{"formula": "hexagonal BN", "case": "boron on the nitrogen site, at the measured lattice, charge +1, spin 1/2, about C1 symmetry, nucleus: N with 3 B at 1.44 to 1.47 Å, 2.56 Å from the atom with the most spin", "xc": "PBEsol on HSE06 geometries", "remark": "the state is in doubt", "isotropic ¹⁴N hfcc [MHz]": 12.0, "¹⁴N anisotropic hyperfine constant b (A∥ = a + 2b) [MHz]": 3.50, "C_Q(¹⁴N) [MHz]": -0.22, "Voronoi atomic spin population ρ [electrons]": 0.057}
{"formula": "Ti(OiPr)4 adsorbed on bare GaN(10-10)", "case": "molecular adsorption, coverage 0.55 nm⁻²", "xc": "ωB97M-V//r2SCAN+rVV10", "remark": "not checked against measurements", "binding energy to the surface (negative if bound) [eV]": -4.57}
{"formula": "the gas-phase dissociative ionization e⁻ + MoO2(NH2)(iPr-amd) → MoO2(NH2) + iPr-amd⁺ (rearranged) + 2 e⁻", "case": "iPr-amd: N,N'-diisopropylacetamidinato", "xc": "PBE0-D3(BJ)//ωB97X-D3(BJ)", "remark": "not checked against measurements", "thermodynamic energy threshold E_thr at 0 K [eV]": 9.36}
{"formula": "Se-site Sb in free-standing 1T-ZrSe₂ single layer", "xc": "r2SCAN+rVV10", "remark": "such values missed their lab check", "acceptor ionization energy (-/0) [eV]": 0.45, "trap depth E_c − E_t (-/0) [eV]": 0.39, "(0/-1) transition level referenced to vacuum [eV]": -5.54}